Ag3NbS2Se2 (Cmm2) by vdW-DF3-opt1 → reciprocal of the direction-averaged inverse hole effective mass 0.646 m_e
MgPb<sub>3</sub>S<sub>2</sub>Se<sub>2</sub> (Pmm2) by vdW-DF2 (remark: doubtful) → reciprocal of the direction-averaged inverse hole effective mass 0.252 m_e
CdSnPAs (I212121) by LAK → reciprocal of the direction-averaged inverse hole effective mass 0.153 m_e
Ga<sub>3</sub>AlSb<sub>2</sub>P<sub>2</sub> (Cmm2) by r2SCAN → reciprocal of the direction-averaged inverse hole effective mass 0.169 m_e
AcLuS3 (Cmcm) by PBEsol → reciprocal of the direction-averaged inverse hole effective mass 0.478 m_e, G<sub>Hill</sub> 39.44 GPa, E<sub>VRH</sub> 101.1 GPa, Poisson's ratio (Hill) 0.281, polycrystalline P-wave velocity 4.324 km s⁻¹
CsZnAgSe2 (Cmme) by LDA → reciprocal of the direction-averaged inverse hole effective mass 0.695 m_e, G<sub>Hill</sub> 10.70 GPa, E<sub>VRH</sub> 28.30 GPa, maximum zone-centre phonon frequency ω<sub>max</sub> of the modelled cell 253.4 cm⁻¹, Poisson's ratio (Hill) 0.322, polycrystalline P-wave velocity 2.674 km s⁻¹
Zn5STe4 (R3m) by r²SCAN+SOC → reciprocal of the direction-averaged inverse hole effective mass 0.211 m_e
Ga<sub>2</sub>Al<sub>4</sub>P<sub>3</sub>As<sub>3</sub> (P3m1) by PBEsol → reciprocal of the direction-averaged inverse hole effective mass 0.305 m_e, G<sub>Hill</sub> 42.68 GPa, E<sub>VRH</sub> 108.3 GPa, C<sub>11</sub> 140.5 GPa, C<sub>12</sub> 52.45 GPa
CsRbCa2Sb2 (P4mm) by BLYP (remark: doubtful) → reciprocal of the direction-averaged inverse hole effective mass 3.235 m_e
Sc<sub>2</sub>InAlN<sub>4</sub> (P3m1) by r2SCAN → reciprocal of the direction-averaged inverse hole effective mass 0.632 m_e
Li<sub>2</sub>CaCl<sub>2</sub>Br<sub>2</sub> (Cmmm) by r2SCAN → reciprocal of the direction-averaged inverse hole effective mass 0.973 m_e
InAl<sub>5</sub>As<sub>3</sub>Sb<sub>3</sub> (P3m1) by PBEsol → reciprocal of the direction-averaged inverse hole effective mass 0.172 m_e, G<sub>Hill</sub> 31.15 GPa, E<sub>VRH</sub> 79.41 GPa, C<sub>11</sub> 105.2 GPa, C<sub>12</sub> 37.31 GPa
Sn<sub>2</sub>GeSiO<sub>8</sub> (Cmmm) by r2SCAN → reciprocal of the direction-averaged inverse hole effective mass 1.398 m_e
CdMgZn<sub>3</sub>STe<sub>4</sub> (Cm) by PBEsol → reciprocal of the direction-averaged inverse hole effective mass 0.236 m_e, G<sub>Hill</sub> 19.48 GPa, E<sub>VRH</sub> 51.53 GPa, maximum zone-centre phonon frequency ω<sub>max</sub> of the modelled cell 302.1 cm⁻¹, formation energy referenced to the Imm2 phases of CdZn<sub>4</sub>STe<sub>4</sub> and CdMg<sub>4</sub>STe<sub>4</sub> 14.18 meV per atom, Poisson's ratio (Hill) 0.323
Ca3La3As2PS3 (Cm) by PBEsol → reciprocal of the direction-averaged inverse hole effective mass 0.573 m_e, G<sub>Hill</sub> 38.03 GPa, E<sub>VRH</sub> 94.61 GPa, maximum zone-centre phonon frequency ω<sub>max</sub> of the modelled cell 247.7 cm⁻¹, formation energy referenced to the R3m phases of CaLaAsS and CaLaPS 0.959 meV per atom, Poisson's ratio (Hill) 0.244
NaAgGe<sub>2</sub>H<sub>6</sub> (Pm) by PBEsol → reciprocal of the direction-averaged inverse hole effective mass 0.688 m_e, G<sub>Hill</sub> 6.30 GPa, E<sub>VRH</sub> 16.05 GPa, Poisson's ratio (Hill) 0.273, polycrystalline P-wave velocity 2.438 km s⁻¹